AlTaO4 [I41/a] by DFT-r2SCAN => average Bader volume of Al 3.4 Å³, average Bader volume of Ta 8.6 Å³, average Bader volume of O 11.3 Å³